DFT results

Q: What does PET-OMat-S (machine-learned potential) give for neutral interstitial B in SiO2 (space group P1) (in the silicon-rich limit, using a cell of 24 atoms)?
A: The ΔEf is 3.40 eV.